Computed values

Compound & Space group & Functional & Heat of formation [eV atom⁻¹] & observed \\
\hline
Li$_{7}$MgCu$_{4}$Ge$_{4}$ & P-43m, no. 215 & DFT-PBEsol & -0.3 & - \\
HgZnSe$_{2}$ & P3$_{2}$21, no. 154 & HSE06+D3 & -0.5 & - \\
Nb$_{5}$TcNi$_{2}$B$_{6}$ & Amm2, no. 38 & DFT-r2SCAN & -0.7 & - \\
Sr9Y2O12 & P-3m1 & r²SCAN+rVV10 & -3.2 & - \\
Sm$_{3}$VO$_{7}$ & P2$_{1}$/c, no. 14 & DFT-r2SCAN & -3.5 & - \\
gallium(II) sulfide & Pnnm, no. 58 & DFT-r2SCAN & -0.7 & GaS (P63/mmc): formation enthalpy -50 kcal/mol (298 K) \\
Mo$_{5}$B$_{6}$ & Cmmm, no. 65 & DFT-r2SCAN & -0.5 & - \\
GaSiCN & R3m, no. 160 & DFT-r2SCAN & -0.5 & - \\